crystal	space group	system	functional	remark	result
Mg2La2Pd	I4/mmm	(001) plane strained biaxially by +3%, remaining dimensions unchanged	HSEsol	-	energy relative to the unstrained cell 15.10 meV/atom; mean in-plane stress, positive in tension 2.844 GPa
LiZrPtIn	F-43m	biaxially strained by -1% in the (001) plane	MACE-MPA-0 (machine-learned potential)	-	volume 17.3 Å³ per atom
CaSn2S3	I4/mmm	+1.5% [100] uniaxial strain, lateral dimensions fixed	HSE06	-	energy relative to the unstrained cell 1.766 meV/atom; uniaxial stress, positive in tension 1.531 GPa
BTe	P-3m1	-	PBEsol+D3(BJ)	-	volume 19.3 Å³ per atom
Al3BN2P2	P-4m2	-	HSE06	doubtful: it includes the strain energy of another functional's geometry	formation energy -0.84 eV per atom
MgCdSeS	Pmm2	biaxially strained by -0.75% in the (001) plane	PET-OMAD-S (machine-learned potential)	-	volume 19.9 Å³ per atom
In4N2AsSb	Pmm2	-	r2SCAN+rVV10	-	density of states within about 0.2 eV of the Fermi level 0.146 states/eV per atom
Ni2AuAg	Fm-3m	-	GAM	-	lowest optical phonon at the zone centre (negative if imaginary) 131.6 cm⁻¹
TiGeAs	I4mm	-	PBEsol	-	lowest optical phonon at the zone centre (negative if imaginary) 139.0 cm⁻¹
CoIr3Sb4TeSe3	R3	-	HSE06	-	density 10.28 g/cm³; mean distance to the nearest neighbour 2.558 Å; lattice constant a 8.826 Å; lattice constant c 10.69 Å; mean distance from Ir to its 6 nearest neighbours 2.591 Å; mean distance from Co to its 6 nearest neighbours 2.551 Å
MgZrIrIn	F-43m	-	LDA	-	bulk modulus 152 GPa
SrCd2O3	Immm	constrained to the SrZn2O3 lattice	r2SCAN+D4	without LO-TO splitting	highest zone-center phonon frequency 801 cm⁻¹
La2CrMoO8	C2	-	PBEsol	-	largest spin moment on one atom 1.397 μB
GeSn2S2Se4	P3m1	-	r2SCAN+rVV10	-	lowest optical phonon at the zone centre (negative if imaginary) 19.46 cm⁻¹
La3Zr2N4	P-3m1	-	HSE06	-	density of states within about 0.2 eV of the Fermi level 0.334 states/eV per atom
L12 VRh3	-	[001] axis strained uniaxially by -1.2%	r2SCAN	-	density of states within about 0.2 eV of the Fermi level 0.552 states/eV per atom; mean Fermi velocity 5.128 10⁵ m/s; energy relative to the unstrained cell 1.952 meV/atom; uniaxial stress, positive in tension -3.908 GPa
B4P2AsSb	R3m	-	PET-OMat-S (machine-learned potential)	-	bulk modulus 129 GPa
Ta6GaSb	Pm-3	-	HISS	-	density of states within about 0.2 eV of the Fermi level 0.750 states/eV per atom
Sn4PbSe5	I4/m	pressurized to 8 GPa	SOGGA	-	lowest optical phonon at the zone centre (negative if imaginary) 37.79 cm⁻¹
Ag2ZnPbS4	I-4	-1% biaxial strain in the (001) plane	r2SCAN50	-	theoretical smallest direct gap 3.056 eV
BaAl2Sn3	P6/mmm	constrained to the BaGa2Sn3 lattice	r2SCAN	-	Drude plasma energy (mean over directions) 6.660 eV; Drude plasma energy (in the basal plane) 5.460 eV; Drude plasma energy (along c) 8.569 eV; resistivity times mean free path, ρλ (mean over directions) 12.42 10⁻¹⁶ Ω m²; resistivity times mean free path, ρλ (in the basal plane) 17.90 10⁻¹⁶ Ω m²; resistivity times mean free path, ρλ (along c) 7.703 10⁻¹⁶ Ω m²
AgMgInSe3	Cm	-	PBEsol	-	lowest optical phonon at the zone centre (negative if imaginary) 29.26 cm⁻¹; mean lattice thermal conductivity at 300 K 1.620 W/(m K); mean lattice thermal conductivity at 300 K with a single isotope of each element 1.630 W/(m K)
Au6AgPd	Cmmm	-	PET-MAD-S 1.6 (machine-learned potential)	without LO-TO splitting	highest zone-center phonon frequency 150 cm⁻¹
V3Mo	Fm-3m	-	r2SCAN	-	density of states within about 0.2 eV of the Fermi level 1.404 states/eV per atom; mean Fermi velocity 4.238 10⁵ m/s